DFT results

r2SCAN meta-GGA run on K2ZnPb in Cmcm finished: VB1–VB2 splitting = 0.49 eV
r2SCAN meta-GGA run on CrNi5Sb in P4/mmm finished: reflectance at a wavelength of 450 nm = 60 %, reflectance at a wavelength of 550 nm = 65 %, reflectance at a wavelength of 633 nm = 68 %, reflectance at a wavelength of 650 nm = 68 %
r2SCAN meta-GGA run on Pd2GaBi in Pmmn finished: 4d-projected electron count per Pd site in the occupied bands = 9.3, Pd 4d-band center vs. E_F (occupied states) = -3.39 eV, 4s-projected electron count per Ga site in the occupied bands = 1.3, Ga 4s-band center vs. E_F (occupied states) = -6.77 eV, 4p-projected electron count per Ga site in the occupied bands = 1.9, Ga 4p-band center vs. E_F (occupied states) = -3.49 eV
r²SCAN shifted to the HSE06 gap run on Li3CuV4O12 in C2 finished: refractive index n for 589 nm light polarised at 26° to the c axis = 2.37, refractive index n_b at 589 nm = 3.29, index of refraction at 589 nm along a principal axis tilted 52° from a = 3.68